Calculated properties

- the gas-phase protolysis NbBr5 + (CH3)3CNH2 → Nb((CH3)3CNH)Br4 + HBr: ωB97X-D3(BJ) reacting Nb-Br bond length in reactant 1 2.45 Å, Nb-Br Mayer BO (reacting bond, reactant 1) 1.16, Nb partial charge in the first reactant (Hirshfeld scheme) 0.61 e, r(H-N) for the reacting bond of reactant 2 1.02 Å, Mayer's bond order for the reacting hydrogen-nitrogen bond in the second-listed reactant 0.99